According to r2SCAN, ordered Sn0.5625Si0.4375 (P3m1, No. 156) (at 2 GPa) has a volume of 27 Å³ per atom.